DFT results

C on N's site next to C on N's site in BN in F-43m (charge -1, spin 1/2, about C2v symmetry, nucleus: B with 2 N at 1.55 Å and 2 C at 1.62 Å, 1.62 Å from the atom with the most spin) was studied in r²SCAN on HSE06 geometries (remark: in a test radical the isotropic part was over 25% off the all-electron value), where its a_iso(¹¹B) equals -12.3 MHz and its ¹¹B anisotropic hyperfine constant b (A∥ = a + 2b) equals 15.4 MHz.

Within HSE06, a pair made of a B-on-C substitution and a vanadium-on-Si substitution in 4H-SiC in #186 (4H polytype, charge -1, spin 1/2, on the quasi-cubic site of C and the quasi-cubic site of Si, about Cs symmetry, nucleus: B with 3 Si at 1.92 to 1.93 Å and 1 V at 2.00 Å, part of the defect, 2.0 Å from the atom with the most spin) (remark: a mean over unlike nuclei or directions; sensitive to the k-mesh; in a test radical the isotropic part was over 25% off the all-electron value) is found to have an a_iso(¹¹B) of -24.8 MHz and a ¹¹B anisotropic hyperfine constant b (A∥ = a + 2b) of 1.19 MHz.

The (Al_C–B_C) defect complex in diamond (C) (charge +1, spin 1/2, about Cs symmetry, nucleus: B with 3 C at 1.53 Å and 1 Al at 1.92 Å, part of the defect, 3.13 Å from the atom with the most spin) was studied in PBEsol on HSE06 geometries (remark: probably depends on the cell's size), where its a_iso(¹¹B) equals -2.25 MHz, its ¹¹B anisotropic hyperfine constant b (A∥ = a + 2b) equals 0.84 MHz, its nuclear quadrupole coupling constant of ¹¹B equals 3.93 MHz and its Voronoi atomic spin population ρ equals 0.005 electrons.

Within DD-PBE0 on HSE06 geometries, the (B_Mg–Na_Mg) defect complex in rock-salt MgO (charge -1, spin 1/2, about Cs symmetry, nucleus: B with 3 O at 1.52 to 1.57 Å, 2 Mg at 2.53 Å and 1 Na at 2.56 Å, part of the defect and with the most spin) is found to have an a_iso(¹¹B) of 647 MHz, a ¹¹B anisotropic hyperfine constant b (A∥ = a + 2b) of 38.7 MHz, a nuclear quadrupole coupling constant of ¹¹B of -1.53 MHz and a Voronoi atomic spin population ρ of 0.664 electrons.

The (B_Al–B_Al) defect complex in wurtzite AlN (charge +1, spin 1/2, about C1 symmetry, nucleus: B with 3 N at 1.52 Å, part of the defect, 2.84 Å from the atom with the most spin) was studied in DD-PBE0 on HSE06 geometries, where its a_iso(¹¹B) equals 0.19 MHz, its ¹¹B anisotropic hyperfine constant b (A∥ = a + 2b) equals 0.77 MHz, its nuclear quadrupole coupling constant of ¹¹B equals 3.75 MHz and its Voronoi atomic spin population ρ equals 0.004 electrons.